Simulation summary

Mg2CdZnO4 in P4/mmm, Va_{Mg}[0] center (site 2 of 2), calculated in a cell of 32 atoms by DFT (LDA) -> calculated widest gap in the density of states around EF 1.120 eV, calculated energy gap between occupied and unoccupied states 0.000 eV
La3W2N6 in I4/mmm by DFT-HSE06 -> calculated energy band gap 0.00 eV
CaLaPt4Sn2 in P-6m2 by BEEF-vdW -> D(E) averaged from about 0.4 eV below to about 0.4 eV above EF 0.509 states/eV per atom
Zr3TiMoC5 in Cm by r2SCAN+D3(BJ)-ATM -> D(E) averaged from about 0.4 eV below to about 0.4 eV above EF 0.227 states/eV per atom